Calculated properties

## a-HfO2 slab with 6.7 surface OH per nm², reaction Hf(NMe2)4 → HfC8H24N4(H)* (in which the surface's O-H bond parts, with what it took from the surface in brackets; Hf(NMe2)4 = tetrakis(dimethylamido)hafnium) at a full inhibitor layer of hexafluoroacetylacetone (enol) (bound by Hhfac + OH* → C5HO2F6* + H2O; 2.5 per nm²), simulation cell cross-section 1.19 nm²
r2SCAN+rVV10 results
remark: an unconfirmed saddle; one patch of a glass that a learned potential made
N–H distance between the reacting atoms in the transition state: 1.31 angstrom
O–H distance between the reacting atoms in the transition state: 1.23 angstrom